DFT results

When wurtzite beryllium telluride is calculated with r2SCAN+rVV10, the volume per atom is 22 Å3/atom.